Simulation summary

tetragonal Cu₃SbSe₄ [I4̄2m] by LDA -> density of states within about 0.2 eV of the Fermi level 0.323 states/eV per atom
monoclinic Zn₆CuRuSr₂ [C2/m], ε_biax = +1% in the (001) plane by BEEF-vdW -> density of states within about 0.2 eV of the Fermi level 0.443 states/eV per atom, energy relative to the unstrained cell 0.711 meV/atom, mean in-plane stress, positive in tension 0.475 GPa
guanajuatite (Bi₂Se₃), (001)-plane biaxial strain: +1.5%, cell clamped out of plane by GW (G0W0 from r2SCAN) (remark: doubtful: the step to a band edge, which was taken from another method's bands, may not hold here) -> computed smallest direct gap 1.474 eV [measured: unstrained Bi2Se3 (tetradymite, R-3m): band gap 0.27 eV (298 K)]
cubic BiFeBa₂O₆ [Fm3̄m] by MACE-MPA-0 (machine-learned potential) (remark: not the ground state) -> longitudinal speed of sound in a polycrystal 5.292 km/s, transverse speed of sound in a polycrystal 2.979 km/s, elastic Debye temperature 401.9 K
tetragonal AlIrNbLi [P4̄2m], ε_biax = -1.6% in the (100) plane by PBEsol -> density of states within about 0.4 eV of the Fermi level 0.249 states/eV per atom, energy relative to the unstrained cell 5.426 meV/atom, mean in-plane stress, positive in tension -3.773 GPa
perovskite NiKF₃ by AM05+U -> magnetic moment 0.00 μB/atom
rhombohedral Al₃GaIn₃P₇ [R3m] by HSE06 -> formation energy -0.49 eV/atom
CuNi3Au3In3 [P3m1] by vdW-DF-C09 -> density of states within about 0.2 eV of the Fermi level 0.484 states/eV per atom
tetragonal WGeO₄ [P4/mmm], external pressure of 6 GPa by r²SCAN -> density of states within about 0.2 eV of the Fermi level 0.530 states/eV per atom
MnFe5Ga4 [P4/mmm], +1.12% shear strain between [100] and [001] by PBEsol+DMFT -> computed band gap 0.00 eV
PbSi7C2 [Cm] by r²SCAN -> density of states within about 0.2 eV of the Fermi level 0.044 states/eV per atom
BeCd4S5 [R3m] by HSE06 -> computed smallest direct gap 2.360 eV
trigonal Sn₂FeBa₃O₉ [P3̄m1], -1.6% [112̄0] uniaxial strain by PET-OMat-S (machine-learned potential) -> volume 14.2 Å³/atom
trigonal Mo₂WS₂Se₂Te₂ [P3m1], ε_biax = -2% in the (0001) plane by r2SCAN+D3(BJ) -> energy relative to the unstrained cell 12.55 meV/atom, mean in-plane stress, positive in tension -4.801 GPa
rhombohedral Al₂NP [R3m] by rev-vdW-DF2 -> lowest optical phonon at the zone centre (negative if imaginary) 151.2 cm⁻¹, reflectance at 589 nm 25.13 %, refractive index at 589 nm 3.000, extinction coefficient at 589 nm 0.170, refractive index at 193 nm 2.191, extinction coefficient at 193 nm 2.079
monoclinic Sc₄SSe₅ [C2/m] by r²SCAN -> density of states within about 0.2 eV of the Fermi level 0.057 states/eV per atom